Compound  Case  Theory  DOS near E_F (about ±0.4 eV) [states/eV per atom]  Spin polarization near E_F [%]  Total spin moment per cell [μ_B]  Largest atomic spin magnetic moment [μ_B]
tau-manganese aluminum  zinc-for-manganese substitution, on 1 of 16 sublattice sites  r2SCAN+rVV10  0.505  -33.54  40.27  2.984